First-principles data

crystal & space group & theory & result \\
\hline
NdRe7Si2 & P2/m & the learned potential PET-OMat, at its own relaxed structure and not DFT's & volume in a learned potential, at its own relaxed structure 17.66 Å³ per atom; formation energy in a learned potential, at its own relaxed structures 0.090 eV per atom; energy above rivals in a learned potential, at its own relaxed structures 399 meV per atom \\
Ba2NaO & P4/nmm & the learned potential PET-MAD, at its own relaxed structure and not DFT's & volume in a learned potential, at its own relaxed structure 39.51 Å³ per atom; formation energy in a learned potential, at its own relaxed structures -1.246 eV per atom; energy above rivals in a learned potential, at its own relaxed structures 187 meV per atom \\
Li2P2Rh & P4/mbm & the learned potential PET-MAD, at its own relaxed structure and not DFT's & volume in a learned potential, at its own relaxed structure 14.13 Å³ per atom; formation energy in a learned potential, at its own relaxed structures -0.842 eV per atom; energy above rivals in a learned potential, at its own relaxed structures -41 meV per atom \\
H4PdRa2 & Cmc21 & the learned potential PET-MAD, at its own relaxed structure and not DFT's & volume in a learned potential, at its own relaxed structure 19.92 Å³ per atom; formation energy in a learned potential, at its own relaxed structures -0.492 eV per atom \\